Calculations on W on Hf's site next to interstitial H in HfZrO4 (space group Pc) (net spin 0 μB at charge +3 and 1 μB at charge +2) with r2SCAN meta-GGA (remark: the pair isn't bound at some charges; from an extrapolated curve; such barriers missed their lab check, and real ones can be far lower) yield a classical capture barrier from the configuration-coordinate curves (electron capture at charge +3) of 0.60 eV.
Calculations on the gas-phase formation of GaBrF2 and BBr2F from GaF3 and BBr3 via ligand exchange with ωB97X-D3(BJ) yield a Ga-Br distance (new bond in the first product) of 2.23 Å, a Ga-Br Mayer bond order (new bond in the first product) of 1.21, a Hirshfeld charge on the Ga in the first product of 0.68 e, a B-F distance (new bond in the second product) of 1.31 Å, a B-F Mayer bond order (new bond in the second product) of 1.29 and a Hirshfeld charge on the B in the second product of 0.20 e.
With r2SCAN meta-GGA, we obtain for crystalline AlAs (F-43m) containing 6.25 Be_Al impurities per hundred Al sites (1.4×10²¹ cm⁻³) (non-SOC calculation, ordered array of neutral impurities, host at its undoped r2SCAN lattice constants) (remark: not checked against measurements) a dopant scattering potential for holes (rms matrix element times cell volume, between states 0.78 Å⁻¹ apart and 0.18 eV from the band edge) of 36 eV Å³.
With r²SCAN+rVV10, we obtain for perovskite SrHfO3:K with 2 K on Sr sites and 1 O vacancy in a 8-formula-unit supercell (min-energy config. found, stress = 0, SG Pm) (remark: not checked against measurements) an effective coordination number of K of 10.8, a largest displacement of K from its ideal site of 0.10 Å, a mean bond length of Hf of 2.061 Å, a shortest bond of Hf of 1.953 Å, an effective coordination number of Hf of 5.7 and a largest displacement of Hf from its ideal site of 0.12 Å.